formula	case	functional	remark	V(r = 0.45 Å) [eV]	V(r = 0.5 Å) [eV]	V(r = 0.6 Å) [eV]	V(r = 0.7 Å) [eV]	V(r = 0.8 Å) [eV]	V(r = 0.9 Å) [eV]
an isolated pair of neutral N and Sn atoms	lowest electronic state found, relative to the separate atoms	scalar-relativistic CCSD(T)	not checked against measurements	992.5	735.3	411.6	240.8	146.7	92.09